Q: What does PET-OMat-S (machine-learned potential) give for Ag2CdSiSe2Te2 [Pc, No. 7]?
A: The volume per atom is 29.3 Å³/atom.

Task: estimate the MACE-MPA-0 (machine-learned potential) result for BeCdSnO4 [P-42c, No. 112].
Answer: volume per atom 14.0 Å³/atom

Q: What does MACE-MPA-0+D3(BJ) (machine-learned potential) give for CuH4WNTe4 [I-4]?
A: The stiffness matrix element C44 is 6.93 GPa and the ν (Hill average) is 0.349.

Task: estimate the r2SCAN result for Hf4ZrS6Se4 [P3m1, No. 156] (remark: doubtful: it includes the strain energy of another functional's geometry).
Answer: E_f -1.72 eV atom⁻¹

Q: What does PBEsol give for M-type lutetium tantalate (+1% biaxial strain in (001), no Poisson relaxation)?
A: The hole conductivity effective mass (directional harmonic mean) is 1.781 mₑ, the elastic strain energy is 2.319 meV per atom and the half-trace of the in-plane stress tensor (compression negative) is 3.592 GPa.

Task: estimate the r2SCAN+D3(BJ) result for Ti2Ta2SSe7 [P3m1, No. 156].
Answer: N(E) within ~0.4 eV of EF 0.403 states/eV per atom

Q: What does PBEsol give for MgZnMo2O8 [P2]?
A: The calculated direct band gap is 2.394 eV.

Task: estimate the HSEsol result for Co2NiSn [P4/mmm, No. 123].
Answer: calculated band gap 0.00 eV